amorphous indium gallium zinc oxide with an atomic ratio of In:Ga:Zn = 1:2:1, Ga atom (bonded to 5 O at 1.79 to 2.34 Å), melt-quench model no. 2, without defects by HSE06 on r2SCAN geometries (remark: such values missed their lab check; a learned potential made the glass) → C_Q (e²qQ/h) of ⁷¹Ga -30.7 MHz